First-principles data

formula; space group; theory; remark; energy of formation [eV/atom]
CdGa2S2Se2; C2; DFT-PBE; doubtful: it includes the strain energy of another functional's geometry; -0.67
mercury zinc oxide HgZnO2; Cmmm; DFT-PBE; -; -0.78
LuCo9Si4; I4/mcm; DFT-PBE; -; -0.48
CGe3; P-3m1; PW91; doubtful: it includes the strain energy of another functional's geometry; 0.59
Pb4GeSeTe4; R3m; PW91; -; -0.40
Hf2CSi; Pmmn; SCAN; doubtful: it includes the strain energy of another functional's geometry; -0.69
VMoC2; P4/mmm; PET-MAD-S 1.6 (machine-learned potential); -; -0.23
hafnium titanium nitride HfTi5N6; P-1; MACE-MPA-0 (machine-learned potential); -; -1.78
Fe5Ga3Al2 intermetallic; C2/m; MACE-MPA-0 (machine-learned potential); -; -0.16
Sn5Ge3O8; Cm; SevenNet-l3i5 (machine-learned potential); doubtful: it includes the strain energy of another functional's geometry; -1.18
As4P4Sc11V; P4/m; DFT-PBE; -; -1.16
C5GePb4; R3m; DFT-PBEsol; -; 1.12